DFT-r2SCAN predicts that a (13-40)-oriented Ti3W10C13 surface (P-6) has a surface energy of 3.00 J/m2.